{"compound": "vanadium nitride", "space_group": "P63/mmc, no. 194", "method": "DFT (PBE)", "calculated electronic band gap [eV]": 0.0, "experimental value": "VN (NaCl type, Fm-3m): band gap 0 eV (a metal, no gap)"}
{"compound": "beta-lithium antimonide", "method": "DFT (PBE)", "ε(0)": 23}